Compound & Symmetry & Functional & Result \\
\hline
InGaS3 & P61 & r2SCAN & n-type DOS effective mass 0.26 m₀; N$_{C}$ (300 K) 3.4e+18 cm⁻³; E$_{CB2}$ − E$_{CB1}$ 0.38 eV; effective hole mass 3.6 m₀; hole density-of-states effective mass 8.1 m₀; effective valence band density of states (300 K) 5.8e+20 cm⁻³ \\
C$_{8}$H$_{7}$N$_{3}$S$_{2}$ & No. 19 & r2SCAN+rVV10 & n-type DOS effective mass 5.2 m₀; N$_{C}$ (300 K) 3e+20 cm⁻³; E$_{CB2}$ − E$_{CB1}$ 0.00 eV; effective hole mass 4.2 m₀; hole density-of-states effective mass 5.9 m₀; effective valence band density of states (300 K) 3.6e+20 cm⁻³ \\
Na$_{2}$MgSn$_{2}$Se$_{6}$ & No. 12 & r2SCAN+rVV10 & n-type DOS effective mass 1.2 m₀; N$_{C}$ (300 K) 3.4e+19 cm⁻³; E$_{CB2}$ − E$_{CB1}$ 0.60 eV; effective hole mass 0.63 m₀; hole density-of-states effective mass 3.7 m₀; effective valence band density of states (300 K) 1.8e+20 cm⁻³ \\
Ba$_{2}$ThCd$_{2}$Sb$_{4}$ & No. 12 & r2SCAN+rVV10 & n-type DOS effective mass 0.34 m₀; N$_{C}$ (300 K) 5e+18 cm⁻³; E$_{CB2}$ − E$_{CB1}$ 0.70 eV; effective hole mass 0.38 m₀; hole density-of-states effective mass 0.66 m₀; effective valence band density of states (300 K) 1.3e+19 cm⁻³ \\
Sr2WO5 & C2/c & r2SCAN & n-type DOS effective mass 1.1 m₀; N$_{C}$ (300 K) 2.7e+19 cm⁻³; E$_{CB2}$ − E$_{CB1}$ 0.37 eV; effective hole mass 2.0 m₀; hole density-of-states effective mass 2.8 m₀; effective valence band density of states (300 K) 1.2e+20 cm⁻³ \\
C$_{8}$H$_{5}$FO$_{4}$ & No. 11 & r2SCAN+rVV10 & n-type DOS effective mass 2.8 m₀; N$_{C}$ (300 K) 1.2e+20 cm⁻³; E$_{CB2}$ − E$_{CB1}$ 0.00 eV; effective hole mass 3.5 m₀; hole density-of-states effective mass 8.5 m₀; effective valence band density of states (300 K) 6.2e+20 cm⁻³ \\
C2H8Co2O8P2 & P21/c & r2SCAN+rVV10 & n-type DOS effective mass 23 m₀; N$_{C}$ (300 K) 2.8e+21 cm⁻³; gap to the next-higher conduction band in the same spin channel 0.00 eV; effective hole mass 6.6 m₀; hole density-of-states effective mass 7.5 m₀; effective valence band density of states (300 K) 5.2e+20 cm⁻³ \\
SrEu(OH)$_{2}$I$_{2}$ & No. 8 & r2SCAN & n-type DOS effective mass 0.21 m₀; N$_{C}$ (300 K) 2.3e+18 cm⁻³; gap to the next-higher conduction band in the same spin channel 1.16 eV; energy distance to the bottom of the conduction band of opposite spin 0.15 eV; hole density-of-states effective mass 20 m₀; effective valence band density of states (300 K) 2.2e+21 cm⁻³ \\
UCs₂Cl₂F₄ & C2/m & r2SCAN+U & n-type DOS effective mass 22 m₀; N$_{C}$ (300 K) 2.7e+21 cm⁻³; gap to the next-higher conduction band in the same spin channel 0.19 eV; energy distance to the bottom of the conduction band of opposite spin 0.58 eV; hole density-of-states effective mass 25 m₀; effective valence band density of states (300 K) 3.2e+21 cm⁻³ \\
CoSb$_{2}$O$_{6}$ & No. 162 & r2SCAN+U & n-type DOS effective mass 0.30 m₀; N$_{C}$ (300 K) 4.2e+18 cm⁻³; gap to the next-higher conduction band in the same spin channel 1.47 eV; effective hole mass 8.4 m₀; hole density-of-states effective mass 12 m₀; effective valence band density of states (300 K) 1.1e+21 cm⁻³ \\
K$_{3}$CdZn$_{2}$F$_{9}$ & No. 164 & r2SCAN & n-type DOS effective mass 0.48 m₀; N$_{C}$ (300 K) 8.2e+18 cm⁻³; E$_{CB2}$ − E$_{CB1}$ 3.02 eV; effective hole mass 1.2 m₀; hole density-of-states effective mass 7.9 m₀; effective valence band density of states (300 K) 5.6e+20 cm⁻³ \\
NaScNp2O8 & Cmmm & r2SCAN & n-type DOS effective mass 9.2 m₀; N$_{C}$ (300 K) 7e+20 cm⁻³; gap to the next-higher conduction band in the same spin channel 0.00 eV; effective hole mass 26 m₀; hole density-of-states effective mass 16 m₀; effective valence band density of states (300 K) 1.5e+21 cm⁻³ \\
RbTlCaBr$_{6}$ & No. 163 & r2SCAN+rVV10 & n-type DOS effective mass 1.2 m₀; N$_{C}$ (300 K) 3.1e+19 cm⁻³; E$_{CB2}$ − E$_{CB1}$ 0.00 eV; effective hole mass 8.9 m₀; hole density-of-states effective mass 13 m₀; effective valence band density of states (300 K) 1.1e+21 cm⁻³ \\
IrF$_{5}$ & No. 15 & r2SCAN+rVV10 & n-type DOS effective mass 25 m₀; N$_{C}$ (300 K) 3e+21 cm⁻³; gap to the next-higher conduction band in the same spin channel 0.00 eV; effective hole mass 7.0 m₀; hole density-of-states effective mass 13 m₀; effective valence band density of states (300 K) 1.1e+21 cm⁻³ \\
Zn$_{2}$PaNpO$_{8}$ & No. 12 & r2SCAN & n-type DOS effective mass 28 m₀; N$_{C}$ (300 K) 3.7e+21 cm⁻³; E$_{CB2}$ − E$_{CB1}$ 0.41 eV; effective hole mass 2.0 m₀; hole density-of-states effective mass 5.9 m₀; effective valence band density of states (300 K) 3.6e+20 cm⁻³ \\
CeZnAsN & No. 166 & r2SCAN & n-type DOS effective mass 3.5 m₀; N$_{C}$ (300 K) 1.6e+20 cm⁻³; E$_{CB2}$ − E$_{CB1}$ 0.16 eV; effective hole mass 0.96 m₀; hole density-of-states effective mass 2.4 m₀; effective valence band density of states (300 K) 9.1e+19 cm⁻³ \\
Tl$_{2}$AgUBr$_{8}$ & No. 10 & r2SCAN+U & n-type DOS effective mass 12 m₀; N$_{C}$ (300 K) 1e+21 cm⁻³; gap to the next-higher conduction band in the same spin channel 0.02 eV; effective hole mass 1.6 m₀; hole density-of-states effective mass 1.9 m₀; effective valence band density of states (300 K) 6.6e+19 cm⁻³ \\
Tl$_{2}$RuW$_{3}$O$_{12}$ & No. 12 & r2SCAN & n-type DOS effective mass 2.6 m₀; N$_{C}$ (300 K) 1.1e+20 cm⁻³; gap to the next-higher conduction band in the same spin channel 0.03 eV; effective hole mass 8.1 m₀; hole density-of-states effective mass 9.2 m₀; effective valence band density of states (300 K) 7e+20 cm⁻³ \\
MgHgNiF$_{6}$ & No. 163 & r2SCAN+U & n-type DOS effective mass 0.56 m₀; N$_{C}$ (300 K) 1.1e+19 cm⁻³; gap to the next-higher conduction band in the same spin channel 1.07 eV; effective hole mass 7.9 m₀; hole density-of-states effective mass 14 m₀; effective valence band density of states (300 K) 1.2e+21 cm⁻³ \\
CsRbAgP & No. 40 & r2SCAN+rVV10 & n-type DOS effective mass 0.58 m₀; N$_{C}$ (300 K) 1.1e+19 cm⁻³; E$_{CB2}$ − E$_{CB1}$ 0.32 eV; effective hole mass 2.4 m₀; hole density-of-states effective mass 2.3 m₀; effective valence band density of states (300 K) 8.8e+19 cm⁻³ \\
TlSrLaCuO5 & P4mm & r2SCAN & n-type DOS effective mass 2.9 m₀; N$_{C}$ (300 K) 1.2e+20 cm⁻³; gap to the next-higher conduction band in the same spin channel 0.33 eV; effective hole mass 0.57 m₀; hole density-of-states effective mass 2.5 m₀; effective valence band density of states (300 K) 9.8e+19 cm⁻³ \\
Ba2ZnWO6 & Fm-3m & r2SCAN & n-type DOS effective mass 3.6 m₀; N$_{C}$ (300 K) 1.7e+20 cm⁻³; E$_{CB2}$ − E$_{CB1}$ 0.65 eV; effective hole mass 1.0 m₀; hole density-of-states effective mass 9.6 m₀; effective valence band density of states (300 K) 7.4e+20 cm⁻³ \\
MFM-300(V(IV)) (C$_{16}$H$_{6}$O$_{10}$V$_{2}$) & - & r2SCAN+rVV10 & n-type DOS effective mass 2.3 m₀; N$_{C}$ (300 K) 8.7e+19 cm⁻³; gap to the next-higher conduction band in the same spin channel 0.18 eV; energy distance to the bottom of the conduction band of opposite spin 0.76 eV; effective hole mass 2.1 m₀; hole density-of-states effective mass 3.1 m₀ \\
Rb$_{3}$NaBr$_{4}$ & No. 65 & r2SCAN+rVV10 & n-type DOS effective mass 0.38 m₀; N$_{C}$ (300 K) 5.8e+18 cm⁻³; E$_{CB2}$ − E$_{CB1}$ 1.25 eV; effective hole mass 3.2 m₀; hole density-of-states effective mass 5.8 m₀; effective valence band density of states (300 K) 3.5e+20 cm⁻³ \\